| Crystal | Space group | System | Method | Remark | Result |
|---|---|---|---|---|---|
| wz-Al₀.₇₅Sc₀.₂₅N with Hf and compensating vacancies on 6.25% and 2.08% of the cation lattice sites, respectively | - | (0001) film at +2% biaxial strain, one quasi-random Al32Sc12Hf3N48 cell | r2SCAN+rVV10 | - | mean Z*⊥(N), perpendicular to c -2.74 e; mean BEC of N along c -3.04 e |
| zero-bias junction of w-Al₀.₆₇Sc₀.₃₃N(0001) with N-terminated TiN(111) on both sides | - | 8 cation planes thick, ordered alloy with zigzag chains of the rarer cation, rock-salt TiN strained to fit the film, abrupt single-domain model, planes counted from the interface that the polarization points away from | r2SCAN+rVV10 | not checked against measurements; the electrode is strained by up to 5.6% | average atoms-in-molecules (AIM) charge per cation in cation layer 1 2.24 e; average atoms-in-molecules (AIM) charge per cation in cation layer 2 2.24 e; average atoms-in-molecules (AIM) charge per cation in cation layer 3 2.23 e; average atoms-in-molecules (AIM) charge per cation in cation layer 4 2.23 e; average atoms-in-molecules (AIM) charge per cation in cation layer 5 2.23 e; average atoms-in-molecules (AIM) charge per cation in cation layer 6 2.23 e |
| polar Pca2₁ phase of ZrO₂ with 6.25 cat.% Gd and compensating vacancies on 1.56% of O sites | - | (001) film at -3% biaxial strain, one quasi-random Zr30Gd2O63 cell | r²SCAN | not checked against measurements | a 5.133 Å; unit-cell parameter b 4.946 Å; lattice constant c 5.243 Å |
| HfO₂:Nd (12.5 cat%) in the monoclinic P21/c phase with compensating V_O on 3.12% of sites | - | stress-free, one quasi-random Hf28Nd4O62 cell | r2SCAN+rVV10 | - | average AIM (Bader) charge of Nd 2.20 e; average AIM (Bader) charge of Hf 2.71 e; average AIM (Bader) charge of O -1.37 e |
| one Cr atom on an ideal, vacancy-free InSe ML membrane (freestanding) | - | - | RPBE on r2SCAN+rVV10 geometries | not checked against measurements; the top is a crossing of two electronic states | trans-sheet penetration energy barrier measured from the as-landed position 0.80 eV; through-sheet diffusion barrier from the deepest site 0.81 eV |
| MgSiO₃ with an amorphous structure | - | reaction Mg-O + H2O → Mg-OH + H-O of one molecule with one Mg-O bond, at one 1.97 Å bond picked for a low transition state and for a low product, with the attacked Mg bonded to 4 O, and the leaving O to 1 Si and 2 Mg at angles of 91° and 141° to the bond | PBE0-D3(BJ) on r2SCAN+rVV10 geometries | a learned potential made the glass | computed HOMO–LUMO gap at Γ of the initial molecule-free cell 6.43 eV; computed cell bandgap at the Γ point with the molecule adjacent, prior to reaction 6.63 eV |
| diamond (C) | - | Ce at a substitutional site, neutral | PBEsol (partly with r2SCAN force constants) + T-matrix and Boltzmann transport | the same calculation in r2SCAN missed its lab check; from a small supercell, whose images affect the defect strongly | defect density threshold for 10% suppression of κph at room temperature 1e+18 cm⁻³; defect density threshold for 50% suppression of κph at room temperature 1.5e+19 cm⁻³ |
| AlN | - | H interstitial neighboring substitutional Sc on the Al site, charge +1, Cs symmetry | r²SCAN | - | H-N bond distance at the defect site 1.028 Å; H···A distance (A = nearest acceptor faced by the defect H, here N) 2.141 Å; total spin moment m_spin 0 μ_B |
| La/Nb co-doped tetragonal ZrO₂ (P42/nmc) with 6.25% La and 6.25% Nb on the cation sites | - | stress-free, one quasi-random Zr28La2Nb2O64 cell | r2SCAN+rVV10 | not checked against measurements | one third of the trace of the optical dielectric tensor 5.13 |
| hafnon (HfSiO₄) | - | Ru interstitial | G0W0@r2SCAN + r2SCAN relaxation energies | a lower state may be missing; less sure for a partly filled d or f shell; the carriers may be the host's own; a charge may not be stable; the host's gap may be too narrow; not converged with the cell's size; not checked against measurements | (2-/4-) defect level above the top of the valence band 7.27 eV |
| TiN(111), with a full layer of O in the places of the next N, after adsorbing 3.2 F per nm² | - | 0.93 nm² cell | r2SCAN+rVV10 | a rebuilt layer, which a real surface needn't reach | mean net Bader charge before modification, lifted surface Ti atoms bonded to 1 added F atoms 2.09 e; Bader charge after modification (mean), lifted surface Ti bonded to 1 added F 2.31 e; mean bond length before surface treatment for the retained back bonds to oxygen of a lifted surface titanium atom binding 1 added F 1.957 Å; average length of the intact Ti–O back bonds after surface modification (lifted surface Ti bonded to 1 added F) 1.835 Å |
| glassy In₂O₃ | - | In atom (bonded to 6 O; 2.78 Å from the defect) at interstitial H (charge -1; as a hydroxyl; nearest metals In at 2.7 Å, In at 2.7 Å, In at 2.8 Å, In at 3.0 Å and In at 3.1 Å) | HSE06 on r2SCAN geometries | such values missed their lab check, which had only other elements; a learned potential made the glass; it may ionize in a larger cell; metals trap two of the electrons, and in HSE06 such forms are almost never as stable as charge +1 | indium-115 quadrupolar coupling C_Q -235 MHz |
| amorphous HfO₂ capacitor with TaN(001) electrodes | - | N atom (bonded to 5 Ta at 2.13 to 2.34 Å and 1 Hf at 2.63 Å; in the electrode's outer plane) in a stack | PBEsol ΔSCF on r2SCAN geometries | atoms' shifts narrowly missed their lab check; one small model of the interface | XPS binding energy of N 1s with respect to the Fermi level, calibrated to a single experimental line 398.11 eV; shift in N 1s binding energy from its average over the electrode's interior nitrogen atoms -0.05 eV; initial-state contribution to the N 1s core-level shift relative to the mean line inside the electrode -0.09 eV; final-state contribution to the N 1s core-level shift relative to the mean line inside the electrode 0.04 eV |
| adsorbate-free Co(0001) | - | Cl atom (in Cl2Si; bonded to Si, and to Co of the surface) of reacted Si2Cl6 (split into Cl3Si2 (on Co) and 3 × Cl (on Co)), coverage 1.19 per nm² | r2SCAN ΔSCF on r2SCAN+rVV10 geometries | not checked against measurements; other products may be lower | Cl 2p3/2 binding energy shift relative to Cl bonded to Si in gas-phase Si₂Cl₆ (work function of the adsorbate-free surface added) -2.53 eV; Cl 2p3/2 XPS shift due to initial-state effects, relative to Si-bound Cl in Si₂Cl₆ vapor, after adding the work function of the surface without adsorbate 0.10 eV; final-state contribution to the Cl 2p3/2 core-level shift relative to Cl bonded to Si in gas-phase Si₂Cl₆, with the work function of the adsorbate-free surface added -2.63 eV |
| α-quartz SiO₂(0001) with a geminal silanol density of 9.7 nm⁻² | - | etch step (*O)SiF3 + MeOH(g) → *OH + SiF3(OCH3)(g) (MeOH breaking the last Si-O back bond; once the site has reacted with 1 HF), 1.44 nm² cell | transition-state theory on HSE06-D3(BJ)//r2SCAN+rVV10 with a ωB97M-V cluster correction | r2SCAN+rVV10 missed its lab check on barriers | base-10 logarithm of the reaction rate in s⁻¹ per unoccupied site, starting from the gaseous reactant at 1 Torr and 25 °C -10.3; base-10 logarithm of the reaction rate in s⁻¹ per unoccupied site, starting from the gaseous reactant at 1 Torr and 250 °C -5.7; base-10 logarithm of the reaction rate in s⁻¹ per unoccupied site, starting from the gaseous reactant at 1 Torr and 600 °C -3.0; base-10 logarithm of the first-order rate constant in s⁻¹ for reaction of the adsorbed reactant at 25 °C -7.2; base-10 logarithm of the first-order rate constant in s⁻¹ for reaction of the adsorbed reactant at 250 °C 1.8; base-10 logarithm of the first-order rate constant in s⁻¹ for reaction of the adsorbed reactant at 600 °C 6.6 |
| amorphous Al₂O₃ film surface with an areal OH density of 7.2/nm² | - | inhibitor layer of 1,2,4-triazole (bound by triazole + OH* → C2H2N3* + H2O), 1.11 nm² cell | r2SCAN+rVV10 | this method missed its lab check on layers' densities and losses; another form might fill its gaps; one patch of a glass that a learned potential made; sensitive to the site; some protons have moved; the slab has a lower form | reaction energy per additional molecule on increasing the coverage from 1.8 to 2.7 nm⁻² -0.34 eV; reaction energy per additional molecule on increasing the coverage from 2.7 to 3.6 nm⁻² 0.15 eV |
| ring fragment cyclo[CCCHCHCH] adsorbed on the Si-terminated TaSi₂(10-12) facet | - | - | RPBE//rev-vdW-DF2 | the same calculation in rev-vdW-DF2 missed its lab check; the surface itself rearranges | energy of formation from CH₄(g) and H₂(g) 6.96 eV |
| free-standing (001) slab of polar orthorhombic (Pca21) HfO₂ with 6 cation layers | - | polar axis c, 1×2 cell, with 2 × (OH⁻ added on the positive face and H⁺ added on the negative face), doped with 2 In for Hf and 1 O vacancy per 52 Å² cell, dopants in the outermost cation layer at the polarization's negative face | one-shot HSE06 on r2SCAN+rVV10 orbitals and geometries | not checked against measurements; sensitive to the arrangement of H; the k-mesh can miss a band edge | IP of the P+ surface 7.46 eV; IE of the P⁻ face 6.46 eV; EA (positive polar face) 3.40 eV; χ (P⁻ surface) 2.40 eV; computed band gap (counting any surface states) 4.06 eV |
| Cu(111): cyclo[C(O)CH₂CHCHCHCHCHCH]* → cyclo[C(O)CHCHCHCHCHCHCH]* + H* | - | - | rev-vdW-DF2 | - | stretched C-H bond length in the TS geometry (bond breaking) 1.63 Å; modulus of the imaginary harmonic frequency of the transition structure on a rigid slab 788 cm-1; net Bader charge on the adsorbate in the activated complex -0.87 e; zero-point energy contribution to the forward activation barrier -0.19 eV |
| regular As-As bond with added F near the interface of Al2O3 on As-terminated In0.5Ga0.5As(001) | - | 1.2 Å into the In0.5Ga0.5As from interface 1, the upper As-terminated (001) face of In0.5Ga0.5As against Al2O3 | HISS | one site in one model; one charge is only metastable; the passivant doesn't stay bonded at the defect; includes a wider rearrangement of the stack; the same calculation in HSE06 missed its lab check | +1/0 trap level above the In₀.₅Ga₀.₅As valence band edge -0.46 eV |
| tetragonal LiCu₂P₂ | I4/mmm | r2SCAN structure | LAK + Boltzmann transport with a constant relaxation time | the same calculation in r2SCAN missed its lab check on Hall coefficients for a constant mean free path | low-field Hall coefficient R0 for H ∥ a at T = 295 K 2.58 ×10⁻¹⁰ m³/C; ordinary Hall coefficient R0 in the low-field limit (T = 295 K, H ∥ c, negative for electrons) 1.51 ×10⁻¹⁰ m³/C; ordinary Hall effect (OHE) coefficient averaged over orientations at 295 K (weak field, negative for electrons) 2.22 ×10⁻¹⁰ m³/C |
| Sn solute at the Ir Σ5(210)[001] STGB (fcc) | - | substituting for Ir, 3.03 solute atoms per nm² | PBEsol + SOC + Landauer transport | the same calculation in r2SCAN missed its lab check on pure metals' clean boundaries; may not be converged | solute-induced increase in specific grain boundary resistance 0.185 fΩ m²; RA product 0.682 fΩ m²; mean electron reflection probability 57.2 %; G/A (Landauer) 0.8383 ×10¹⁵ S/m² |
| rutile TiO2 with 2 Y for Ti and 1 W for Ti in 8 formula units | - | lowest arrangement found, stress-free, space group Imm2 | HSE06 on r2SCAN+rVV10 geometries | not checked against measurements | computed band gap 4.05 eV |
| gas-phase reaction [LaF3]2 → 2 LaF3 | - | - | CCSD(T)//PBE0-D3(BJ) | not checked against measurements | Δ_dissH(298 K) 228.3 kJ mol⁻¹ |